Calculated properties

α-cristobalite SiO2(101) with 4.9 Cl per nm², etch step (*O)3SiCl + Cl2(g) → (*O)2SiCl2 + *OCl (Cl2 breaking the Si-O back bond), 1.63 nm² cell by r2SCAN+rVV10 → Si-Cl distance at the transition state (a bond that the reaction forms) 2.68 Å, O-Cl distance at the transition state (a bond that the reaction forms) 1.85 Å, TS bond distance of the Cl–Cl bond cleaved in the reaction 2.31 Å, scissile Si–O bond length in the transition structure 2.95 Å